DFT results

According to PBEsol + Landauer transport, the Σ3 (22-1)/(001)[1-10] asymmetric tilt grain boundary in rock-salt ZrN (remark: the same calculation in r2SCAN missed its lab check on pure metals' clean boundaries; a lower structure may exist) has a specific resistance of 1.95 fΩ m², a mean electron reflection probability (incident from the (22-1) grain) of 69.7 %, a mean electron reflection probability (incident from the (001) grain) of 66.7 % and a Landauer conductance per area of 0.3501 ×10¹⁵ S/m².